Ca2BiNbO6 in #12 by DFT-HSE06 → computed minimum vertical band gap 3.128 eV